Computed values

At the PBEsol level, BaPbTi2O6 (space group R3m) (remark: doubtful: the cell and its end members may not have kept one structure) shows a formation energy referenced to the R3m phases of BaTiO$_{3}$ and PbTiO$_{3}$ of 0.837 meV per atom.